DFT results

With r²SCAN + Boltzmann transport with a constant mean free path, we obtain for Sr3Tl5 in No. 63 (relaxed using the r2SCAN functional, b the shortest axis and c the longest) (remark: this method missed its lab check; a component's sign depends on the scattering that is assumed) an ordinary Hall coefficient for B ∥ a and ω_cτ ≪ 1 at 295 K (R_H < 0 for electrons) of -2.74 ×10⁻¹⁰ m³/C, an ordinary low-field Hall coefficient R_H for B ∥ b at 295 K (negative for electrons) of -6.55 ×10⁻¹⁰ m³/C, a low-field ordinary Hall coefficient R_H at 295 K for B ∥ c of 0.459 ×10⁻¹⁰ m³/C and a direction-averaged initial slope dρ_H/dB of the ordinary Hall resistivity at 295 K (negative if electron-like) of -2.94 ×10⁻¹⁰ m³/C.

Calculations on an O atom (in C5O5W; bonded to C, and to 3 Mo of the surface) of the adsorbed product of the step W(CO)6 → W(CO)5* + CO* on clean Mo(110) (0.89 nm⁻² coverage) with PBEsol ΔSCF on r²SCAN+rVV10 geometries (remark: its lab check passed, but had no case like this; the product may have lower forms) yield an O 1s binding energy (referenced to the Fermi level, calibrated to one measured line) of 531.96 eV.